First-principles data

Y2Sc4Ge3O2 (space group I4/mmm) / r2SCAN / L*: 70 / a* value: 0.00 / colour coordinate b*: 0.00 / chroma C*: 0.00
Zr2GeC MAX phase / r2SCAN / L*: 77 / a* value: 0.00 / colour coordinate b*: 1 / chroma C*: 1
La2Cu2P3 (space group C2/m) / r2SCAN / L*: 72 / a* value: -2 / colour coordinate b*: 1 / chroma C*: 2
Sc3InSn2 (space group C2/c) / r2SCAN / L*: 79 / a* value: -1 / colour coordinate b*: 0.00 / chroma C*: 1
YPtP (space group P63/mmc) / r2SCAN / L*: 66 / a* value: 3 / colour coordinate b*: 2 / chroma C*: 4
BiAlSe2 (space group C2/c) / r2SCAN+rVV10 / L*: 69 / a* value: -6 / colour coordinate b*: 1 / chroma C*: 6
Ca2GaN (space group Cmcm) / r2SCAN / L*: 68 / a* value: 9 / colour coordinate b*: 1 / chroma C*: 9
Sc2Pd6B (space group P4/mmm) / r2SCAN / L*: 82 / a* value: -4 / colour coordinate b*: 4 / chroma C*: 5
Ti2NbGa (space group Cmcm) / r2SCAN / L*: 79 / a* value: -1 / colour coordinate b*: 2 / chroma C*: 2
LaYIn2 (space group P4/mmm) / r2SCAN / L*: 83 / a* value: -1 / colour coordinate b*: 0.00 / chroma C*: 1
MnZn2Ga (space group I4/mmm) / r2SCAN / L*: 82 / a* value: -5 / colour coordinate b*: -3 / chroma C*: 6
GdPa2O6 (space group Immm) / r2SCAN / L*: 42 / a* value: 0.00 / colour coordinate b*: -5 / chroma C*: 5
Ag3Br2Cl2 (space group P-1) / r2SCAN+rVV10 / L*: 36 / a* value: 38 / colour coordinate b*: 5 / chroma C*: 38
AgPd2S4 (space group Fd-3m) / r2SCAN / L*: 76 / a* value: 1 / colour coordinate b*: 4 / chroma C*: 4
BaSrBi (space group F-43m) / r2SCAN+rVV10 / L*: 58 / a* value: 1 / colour coordinate b*: -13 / chroma C*: 13
Mg5Ag2In2 (space group Cmce) / r2SCAN / L*: 94 / a* value: 0.00 / colour coordinate b*: 0.00 / chroma C*: 0.00
La2Pd3AgGe4 (space group P-4m2) / r2SCAN / L*: 75 / a* value: -3 / colour coordinate b*: 6 / chroma C*: 6
LuRh (space group Pm-3m) / r2SCAN / L*: 77 / a* value: -5 / colour coordinate b*: 31 / chroma C*: 31
Ba3Si5 (space group Cmcm) / r2SCAN / L*: 66 / a* value: -3 / colour coordinate b*: -1 / chroma C*: 3
Pd7InBi2Te2 (space group I4/mmm) / r2SCAN / L*: 84 / a* value: 0.00 / colour coordinate b*: 6 / chroma C*: 6
Ba2BiGaO6 (space group Fm-3m) / r2SCAN / L*: 46 / a* value: 0.00 / colour coordinate b*: 0.00 / chroma C*: 0.00
WIrP (space group Pnma) / r2SCAN / L*: 79 / a* value: 1 / colour coordinate b*: 1 / chroma C*: 1
Sr2PdZnAl6 (space group R-3) / r2SCAN / L*: 81 / a* value: 1 / colour coordinate b*: 0.00 / chroma C*: 1
Ti4Rh5Zn (space group P4/mmm) / r2SCAN / L*: 73 / a* value: -1 / colour coordinate b*: -4 / chroma C*: 4